Simulation summary

Task: estimate the HSE06 result for a nearest-neighbor Ge_Si–V_Si pair in diamond cubic silicon (#227) (charge +1, spin 1/2, about Cs symmetry, nucleus: Si with 4 Si at 2.35 to 2.36 Å, 3.84 Å from the atom with the most spin) (remark: sensitive to the k-mesh; the isotropic part lacks core polarization).
Answer: ²⁹Si HFC A_xx (principal value of smallest magnitude) -22.2 MHz, ²⁹Si hyperfine parameter A_2 (principal values ordered by magnitude) -23.1 MHz and largest-magnitude principal value of the ²⁹Si hyperfine tensor -37.1 MHz

Q: What does HSE06 give for Ag_Si in α-quartz silica (#154) (charge -2, spin 1/2, about C2 symmetry, nucleus: Si with 4 O at 1.55 to 1.66 Å, 3.34 Å from the atom with the most spin, mean of 2 alike) (remark: the isotropic part lacks core polarization)?
A: The ²⁹Si HFC A_xx (principal value of smallest magnitude) is -1.92 MHz, the ²⁹Si hyperfine parameter A_2 (principal values ordered by magnitude) is -2.54 MHz and the largest-magnitude principal value of the ²⁹Si hyperfine tensor is -5.34 MHz.

Q: What does HSE06 give for a nearest-neighbor V_N–Hᵢ pair in beta-silicon nitride (charge -1, spin 1/2, on the N site with 3 Si at a mean 1.74 Å, about C1 symmetry, nucleus: Si with 4 N at 1.71 to 1.74 Å, 5.48 Å from the atom with the most spin) (remark: this charge is never the stable one; the isotropic part lacks core polarization)?
A: The ²⁹Si HFC A_xx (principal value of smallest magnitude) is -33.9 MHz, the ²⁹Si hyperfine parameter A_2 (principal values ordered by magnitude) is -34.0 MHz and the largest-magnitude principal value of the ²⁹Si hyperfine tensor is -40.1 MHz.

Task: estimate the HSE06 result for C_N in disilicon dinitride oxide (#36) (charge 0, spin 1/2, about C1 symmetry, nucleus: Si with 1 O at 1.62 Å and 3 N at 1.72 to 1.73 Å, 4.44 Å from the atom with the most spin) (remark: the isotropic part lacks core polarization).
Answer: ²⁹Si HFC A_xx (principal value of smallest magnitude) -5.11 MHz, ²⁹Si hyperfine parameter A_2 (principal values ordered by magnitude) -5.21 MHz and largest-magnitude principal value of the ²⁹Si hyperfine tensor -7.53 MHz

Q: What does HSE06 give for a nearest-neighbor V_Si–Oᵢ pair in 4H-silicon carbide (#186) (4H polytype, charge +1, spin 1/2, on the hexagonal site of Si, about Cs symmetry, nucleus: Si with 4 C at 1.84 to 1.89 Å, 1.84 Å from the atom with the most spin, mean of 3 alike) (remark: a lower, rearranged state exists; the isotropic part lacks core polarization)?
A: The ²⁹Si HFC A_xx (principal value of smallest magnitude) is 31.0 MHz, the ²⁹Si hyperfine parameter A_2 (principal values ordered by magnitude) is 31.3 MHz and the largest-magnitude principal value of the ²⁹Si hyperfine tensor is 33.4 MHz.

Q: What does HSE06 give for Fᵢ in zinc-blende Si₀.₅Ge₀.₅ (an ordered alloy, charge 0, spin 1/2, about Cs symmetry, nucleus: Si with 4 Ge at 2.36 to 2.40 Å, 2.36 Å from the atom with the most spin, mean of 3 alike) (remark: this charge is never the stable one; the isotropic part lacks core polarization)?
A: The ²⁹Si HFC A_xx (principal value of smallest magnitude) is -76.3 MHz, the ²⁹Si hyperfine parameter A_2 (principal values ordered by magnitude) is -77.0 MHz and the largest-magnitude principal value of the ²⁹Si hyperfine tensor is -85.3 MHz.